a free-standing (111) film of 3 cation layers cut from polar orthorhombic (Pca21) HfO2, polar axis c, with 1 × (F⁻ added on the positive face and O replaced by F on the negative face) per 45 Å² cell by HSE06 on r2SCAN+rVV10 geometries (remark: this method missed its lab check; the k-mesh can miss a band edge) → bulk-referenced ionization potential of the positively polarized surface 8.68 eV, ionization energy from the bulk VBM at the negative polar surface 8.08 eV
freestanding ZrO2 membrane with (111) faces and 5 cation layers, derived from the polar oIII polymorph (Pca2_1), P_s along c, 1 × (Cl⁻ on the + face, H⁺ on the − face) adsorbed per cell of area 46 Å² by one-shot HSE06 on r2SCAN+rVV10 orbitals and geometries (remark: not checked against measurements; sensitive to the arrangement of H; the k-mesh can miss a band edge) → ionisation potential at the positive polar surface 7.99 eV, IP (P⁻ surface) 6.71 eV, χ (P⁺ surface) 2.90 eV, electron affinity of the negative polar surface 1.63 eV, calculated VBM–CBM gap (counting any surface states) 5.09 eV
isolated slab with 8 metal-atom layers built from bulk P21/c Hf0.5Zr0.5O2 in the (001) orientation, alternating Hf/Zr atomic layers, clean surfaces by r2SCAN+rVV10 (remark: the same calculation in HSE06 missed its lab check; the k-mesh can miss a band edge) → bulk-referenced IP of the surface with the higher vacuum energy 7.75 eV, IE from the bulk valence band edge (lower-E_vac face) 7.58 eV